Calculated properties

orthorhombic In3Ga in Cmmm, orthorhombic was studied in r²SCAN, where its atomic volume equals 24.3 Å3/atom.